DFT results

We ran HSE06 on an O interstitial defect paired with substitutional Zn in diamond cubic elemental silicon [#227] (total magnetization (μB): 0 for q = 0, 1 for q = -1, metastable minimum for q = 0) and found that its mass-weighted atomic displacement between the relaxed 0 and -1 charge states is 4.14 amu^½ Å and its largest atom displacement on changing charge state, 0/-1 is 0.32 Å.